potassium tritelluride in Pnma was studied in the study of doping limits (r2SCAN+rVV10, against HSE06's band edges), where its E_F − E_V at the p-type doping limit equals -0.51 eV.
Within r2SCAN+rVV10, HgAg6SiSe6 in Pmn21 is found to have a calculated bandgap of 0.48 eV. In the lab, HgAg6SiSe6 (orthorhombic γ-phase) shows a band gap of 1.0 eV.
Within r²SCAN, the (105) face of Ni2LuSi2 in I4/mmm (non-spin-polarized) is found to have a γ_surf of 1.83 J/m^2.
Within r²SCAN, the (110) surface of PbPtTe in P213 is found to have a γ_surf of 0.61 J/m^2.